{"formula": "rhombohedral AgCu3O2(0001)", "sg": "R-3m", "case": "6.2-Å-thick slab", "xc": "PW91+U", "remark": "doubtful: it includes the strain energy of another functional's geometry", "γ_surf [J/m2]": 0.28}